Compound	Functional	ΔE vs. initial structure [eV]
Si: the Si(001) surface with 3 O and 3 H added, structure 5f0f78	PBEsol	-0.46